r2SCAN meta-GGA predicts that the Σ = 5 (310) symmetric tilt boundary about [001] in fcc copper decorated with substitutional phosphorus (0 K tensile test normal to the grain boundary with no lateral cell relaxation, one P atom for every 0.20 nm² of boundary, 40-site bicrystal model measuring 3.6 Å in its narrowest direction with a boundary every 12 Å) has an average transverse stress at the maximum normal stress, tensile positive of 7.6 GPa and a boundary-plane shear stress at maximum normal stress of 0.0 GPa.